- bare W(110) vs. amorphous Si3N4, NH2 and NH densities 4.3 and 4.3 nm⁻², initial uptake of Mo(C6H6)2 after the inhibitor acetylacetone (enol) (100 Pa; a layer with a one-molecule gap in each cell wherever it stays), precursor at 10 Pa: transition-state theory on rev-vdW-DF2//r²SCAN+rVV10 (no better than guessing on published processes) (remark: this method missed its lab check on sticking probabilities; first steps on ideal surfaces, not a film's selectivity; one patch of a glass that a learned potential made; the limits are for a further step that takes 1 s or no time; the slab has a lower form; this approach missed its lab check on selectivity; uptake on Si3N4 may be too low; uptake on W(110) may be too high) lower bound on the base-10 logarithm of the uptake rate on W(110) relative to Si3N4 at 150 °C 18.0, lower bound on the base-10 logarithm of the uptake rate on W(110) relative to Si3N4 at 250 °C 15.6, lower bound on the base-10 logarithm of the uptake rate on W(110) relative to Si3N4 at 350 °C 13.9, upper bound on log10 of the uptake-rate ratio, W(110) to Si3N4, at 150 °C 21.6, upper bound on log10 of the uptake-rate ratio, W(110) to Si3N4, at 250 °C 18.3, upper bound on log10 of the uptake-rate ratio, W(110) to Si3N4, at 350 °C 16.0